Within r²SCAN, Cu incorporated on the Ta sublattice in tantalum disilicide (space group No. 180) (remark: not checked against measurements) is found to have a formation energy relative to that of Cu's most stable site (extreme Ta-rich limit, where a native defect costs no energy) of 4.52 eV, a formation energy relative to that of Cu's most stable site (extreme Si-rich limit, where a native defect costs no energy) of 0.00 eV and a formation energy relative to that of Cu's most stable site (chemical potentials midway between their two extremes) of 1.41 eV. Within scalar-relativistic ωB97M-V, an isolated Be⁰–Kr⁰ atom pair (lowest potential curve found, separated-atom asymptote set to zero) (remark: not checked against measurements) is found to have an interaction energy (0.1 Å apart) of 10008.6 eV, an interaction energy (0.125 Å apart) of 6931.8 eV, an interaction energy (0.15 Å apart) of 5011.0 eV, an interaction energy (0.2 Å apart) of 2874.4 eV, an interaction energy (0.25 Å apart) of 1826.0 eV and an interaction energy (0.3 Å apart) of 1254.6 eV. Within r2SCAN+rVV10, the reaction Si-O + HF → Si-F + H-O of one molecule with one Si-O bond in P-doped silica glass (PSG, atomic P/Si = 1/8, Si$_{32}$P$_4$O$_{74}$ supercell) (for one 1.63 Å Si–O bond chosen for its low-energy transition state, attacked Si coordinated by 4 O, leaving O by 2 Si, Si–O–Si angle 127°) (remark: barely checked against measurements; the glass is a bond-switching model; probably about 0.2 eV too low, to judge by coupled cluster on molecules) is found to have a transition-state energy (relative to the free gas and the empty glass) of 0.42 eV and an activation barrier (from the molecule's lowest state beside the bond) of 0.88 eV. wurtzite AlN doped with 50% Ga on the cation sites (σ = 0, single SQS configuration, Al$_{24}$Ga$_{24}$N$_{48}$) was studied in r2SCAN+rVV10, where its volume per cation site equals 21.68 Å³, its c/a ratio equals 1.619 and its mean internal parameter u equals 0.3785. an isolated pair of neutral Ar and Cr atoms (lowest electronic state found, classical scattering by the repulsive part of the potential, by centre-of-mass energy) was studied in scalar-relativistic Hartree-Fock (remark: not checked against measurements), where its momentum-transfer cross section (at 100 eV) equals 3.45 Å², its momentum-transfer cross section (at 300 eV) equals 1.93 Å², its momentum-transfer cross section (at 1000 eV) equals 0.948 Å² and its momentum-transfer cross section (at 3000 eV) equals 0.436 Å². Within r2SCAN+rVV10, a Ru atom (in C14H17Ru; bonded to 10 C) of the adsorbed product of the step Ru(EtCp)2 → C14H17Ru* + H* (Ru(EtCp)2 dissociates at a C-H bond of an ethyl's CH3) on clean Ru(0001) (surface coverage 0.99 nm⁻²) (remark: the product may have lower forms) is found to have a shortest bond length Ru-C of 2.17 Å, a longest bond length Ru-C of 2.21 Å and a height above the adsorbate-free surface's top heavy atom of 4.2 Å. Within r²SCAN, an N vacancy near the interface of Si3N4 on the polar faces of GaN (1.2 Å into the amorphous Si3N4 from interface 1, the Ga face, (0001), of GaN against Si3N4, total charge +2, reaction: H in the N vacancy → the vacancy + H on a nearby anion) (remark: one path at one site in one model; a higher saddle may be missing; more than one step, with one saddle converged; not checked against measurements) is found to have a forward barrier of 2.50 eV. the reaction Ti(CH2)* → Ti* + CH2* on Si-terminated C54-TiSi2(111) was studied in optB88-vdW//rev-vdW-DF2 (remark: the same calculation in rev-vdW-DF2 missed its lab check; the saddle has no imaginary mode on a rigid slab), where its activation barrier from the adsorbed reactant equals 0.78 eV. MgZn2-type Na$_2$Cs was studied in r²SCAN, where its lattice constant a equals 7.875 Å and its lattice constant c equals 13.075 Å. As measured, Na2Cs (P63/mmc) has a = 7.861, c = 13.062 Å (MgZn2 type (C14)). Within RPBE//rev-vdW-DF2, CH$_3$N(C)CH$_2$CN(CH)CH$_3$ adsorbed on the Co(0001) surface (remark: the same calculation in rev-vdW-DF2 missed its lab check) is found to have a formation energy (against CH4(g), NH3(g) and H2(g)) of 10.06 eV. Within r2SCAN-D4//ωB97X-D3(BJ), the gas-phase dissociation GaCl(OiPr) → Ga(OiPr) + Cl (remark: not checked against measurements) is found to have a bond dissociation energy at 0 K of 2.39 eV. BH$_2$Cl adsorbed on the Mo(321) surface was studied in detailed balance with unit sticking on r2SCAN+rVV10//rev-vdW-DF2 (remark: the same calculation in rev-vdW-DF2 missed its lab check on binding energies; some starts fell apart, so it may be short-lived), where its log10 of the desorption rate constant in s⁻¹ (200 °C) equals -13.9, its log10 of the desorption rate constant in s⁻¹ (300 °C) equals -8.5 and its log10 of the desorption rate constant in s⁻¹ (400 °C) equals -4.8. Within r2SCAN+rVV10, rock salt GaN with Zr on 6.25% of the cation sites and compensating vacancies on 2.08% of the cation sites (stress-free, one quasi-random Ga44Zr3N48 cell) (remark: the same calculation in HSE06 missed its lab check) is found to have a theoretical band gap (counting any defect levels) of 1.18 eV. a regular Si atom (as a self-trapping site) near the interface of Si4O5N2 on Si(001) (0.6 Å into the amorphous Si4O5N2 from interface 1, at a site bonded to 1 N + 3 O) was studied in TASK (remark: one site in one model; shallow levels aren't counted), where its stable charge across the gap of Si equals 0.00 e. Within rev-vdW-DF2//r2SCAN+rVV10, the removal of one surface atom as RuBr4(g) on initially bare RuAl(110), after adsorbing 8.0 Br per nm² (1.00 nm² cell) (remark: not checked against measurements; an upper bound; r2SCAN+rVV10's magnetism here may be an artefact) is found to have a removal energy (at the easiest site found, with any ligands taken from the surface) of 7.12 eV. Within transition-state theory on rev-vdW-DF2//r2SCAN+rVV10, the reaction Hf(NEtMe)4 → C12H31HfN4* + H* (by C-H scission; Hf(NEtMe)4 = tetrakis(ethylmethylamido)hafnium) at a full inhibitor layer of butanethiol (bound by BuSH → C4H9* + S* + ½ H2; 2.7 per nm²) on clean W(110) (1.48 nm² surface unit cell, gas-phase pressure of 10 Pa) (remark: not checked against measurements; a product has no bond to the surface, and might desorb; assumes that the H is carried off; its electronic state is in doubt; the inhibitors move aside, over an unknown barrier; with estimated vibrations) is found to have a log10 of the net rate per site in s⁻¹, ignoring competing reactions (150 °C) of -7.8, a log10 of the net rate per site in s⁻¹, ignoring competing reactions (250 °C) of -7.8 and a log10 of the net rate per site in s⁻¹, ignoring competing reactions (350 °C) of -7.6. Within PBE0-D3(BJ) on r2SCAN+rVV10 geometries, the reaction Hf-O + H2O → Hf-OH + H-O of one molecule with one Hf-O bond in amorphous-phase HfSiO$_4$ (lowest among the bonds of this kind examined) (remark: the same calculation in r2SCAN+rVV10 missed its lab check on reaction energies; a learned potential made the glass; the search is unsure in glasses with a metal; the attacked bond doesn't fully break) is found to have a reaction energy (from the free gas and the empty glass, negative if favourable) of -1.63 eV. the gas-phase dissociation RhOCl2 → RhOCl + Cl was studied in ωB97M-V//ωB97X-D3(BJ) (remark: not checked against measurements), where its bond dissociation energy at 0 K equals 2.65 eV. Within HSE06, Y in an interstitial position in diamond cubic silicon (space group No. 227) (charge 0, spin 3/2, about Td symmetry, nucleus: Si with 4 Si at 2.35 Å, 9.73 Å from the atom with the most spin, mean of 12 alike) (remark: the ground state is unsure; probably depends on the cell's size; the isotropic part lacks core polarization) is found to have a principal ²⁹Si hyperfine value (smallest in size) of -3.70 MHz, a principal ²⁹Si hyperfine value (middle in size) of -3.81 MHz and a principal ²⁹Si hyperfine value (largest in size) of -3.91 MHz. Within r2SCAN+rVV10//rev-vdW-DF2, PF$_2$O* → PFO* + F* on Rh(211) (remark: the same calculation in rev-vdW-DF2 missed its lab check; the slab's lower magnetic state isn't used) is found to have an activation barrier from the adsorbed reactant of 0.86 eV. Within PBE0-D3(BJ), the gas-phase reaction Ru(CO)4(PMe3) → Ru(CO)3(PMe3) + CO is found to have a Ru-C distance to the leaving ligand in the reactant of 1.922 Å, a total Wiberg-Mayer bond order to the leaving ligand of 0.84, a relaxed force constant of the bond that breaks of 256 N/m, a Bader charge on the leaving ligand in the reactant of -0.26 e and an electronic dissociation energy to unrelaxed fragments of 207 kJ/mol. Within B2GP-PLYP-D3(BJ)//ωB97X-D3(BJ), the gas-phase dissociative electron attachment e⁻ + MoO2Cl(NMe2) → MoO2(NMe2) + Cl⁻ (remark: not checked against measurements) is found to have a thermochemical threshold energy at 0 K of 1.00 eV. the gas-phase reaction Ru(C6H6)(cod) → Ru(cod) + C6H6 (cod: 1,5-cyclooctadiene) was studied in a collision-limit estimate on CCSD(T)//PBE0-D3(BJ) (remark: not checked against measurements), where its log10 of an upper bound on the high-pressure rate constant in s⁻¹ (200 °C) equals -11.0, its log10 of an upper bound on the high-pressure rate constant in s⁻¹ (300 °C) equals -5.8 and its log10 of an upper bound on the high-pressure rate constant in s⁻¹ (400 °C) equals -2.1. An In atom (neighbours O at 2.07, 2.07, 2.15 and 2.19 Å; H at 2.00 Å; nearest metal Zn at 3.03 Å; 2.0 Å from the defect) at an O vacancy holding one H (charge 0; as H on metal; the missing O was bonded to 2 In and 1 Zn; nearest metals In at 2.3 Å, Zn at 2.5 Å, Zn at 2.6 Å, In at 2.7 Å and In at 2.8 Å) in amorphous In-Zn oxide (In:Zn = 1:5) was studied in LAK on r2SCAN geometries (remark: not checked against measurements; a learned potential made the glass; the structure isn't a minimum in HSE06; the isotropic part lacks core polarization; this form is never the stable one in HSE06), where its isotropic ¹¹⁵In hyperfine coupling equals 43.0 MHz, its principal ¹¹⁵In hyperfine value (smallest in size) equals 36.9 MHz, its principal ¹¹⁵In hyperfine value (middle in size) equals 37.4 MHz and its principal ¹¹⁵In hyperfine value (largest in size) equals 54.9 MHz.